Na$_{2}$Sn$_{2}$S$_{3}$(201) slab (Cm) | r2SCAN meta-GGA | surface energy: 0.34 J/m2
LuS(10$\bar{1}$1) slab (P$\bar{6}$m2) | r2SCAN meta-GGA | surface energy: 1.09 J/m2